[r²SCAN+rVV10 on rescaled r²SCAN geometries] TiSi in Pnma, N trapped at a vacancy of Ti, N next to 2 Si and 3 Ti, including the vacancy's formation, N taken from NH3 with release of H2, removed Ti referred to the pure element (remark: not checked against measurements): heat of solution without zero-point correction = 4.22 eV, solution energy including r2SCAN zero-point energy = 3.78 eV
[HSE06 on r²SCAN geometries] amorphous gallium-zinc oxide (1:1 Ga:Zn), Zn atom (neighbours O at 1.94, 2.00, 2.04 and 2.44 Å; nearest metal Ga at 2.65 Å; 2.19 Å from the defect) at an O vacancy (charge +1; the missing O was bonded to 1 Ga and 2 Zn; nearest metals Ga at 1.5 Å, Zn at 2.1 Å, Zn at 2.2 Å, Ga at 2.9 Å and Ga at 3.2 Å) (remark: not checked against measurements; a learned potential made the glass; the isotropic part lacks core polarization; this form is never the stable one in HSE06): isotropic ⁶⁷Zn hyperfine coupling constant = 232 MHz, principal ⁶⁷Zn hyperfine coupling constant of smallest magnitude = 222 MHz, intermediate-magnitude ⁶⁷Zn A-tensor principal component = 226 MHz, largest-magnitude principal component of the zinc-67 hyperfine interaction = 249 MHz
[r²SCAN+rVV10] polar orthorhombic Hf0.5Zr0.5O2 (space group 29) with cation-site La at 6.25% and compensating O vacancies on 1.56% of the O sublattice, (001) film at +3% biaxial strain, one quasi-random Hf15Zr15La2O63 cell, single domain, axis 1 the long one and 3 along the polarization as counted from fluorite (remark: not checked against measurements): effective piezoelectric coefficient d33,f of a clamped film along the film normal = -9.27 pm/V
[optB88-vdW//r²SCAN+rVV10] Si(110), with one H on each top Si atom, reaction Si-H* + SiH3Cl → Si-SiH2Cl* + H2, 1.25 nm² cell (remark: not checked against measurements): reaction energy to the adsorbed products, relative to the separated reactants = -0.27 eV, ΔEr for non-interacting reactants going to non-interacting products = -0.21 eV, energy required to desorb the gaseous product = 0.06 eV